Computed values

cubic In₂O₃, complex formed by a Mg atom occupying an In lattice site and a missing O atom, charge +2, spin 1/2, on the In site with 6 O at a mean 2.19 Å, about C1 symmetry, nucleus: In with 6 O at 2.17 to 2.19 Å, 3.68 Å from the atom with the most spin by PBEsol on HSE06 geometries (remark: the isotropic part lacks core polarization) → isotropic hyperfine coupling constant a_iso for ¹¹⁵In -51.8 MHz, ¹¹⁵In dipolar hyperfine coupling T (A∥ = A_iso + 2T) -0.97 MHz